First-principles data

Q: What does WC give for a (110) film of AuIn2 (about 9 Å thick, with Cd for the outermost Au)?
A: The work function φ is 4.15 eV.

Q: What does GGA-PBEsol give for a (111)-oriented surface of fluorite-type BaCl2 (12.8 Å thick film)?
A: The specific surface energy is 0.20 J/m2.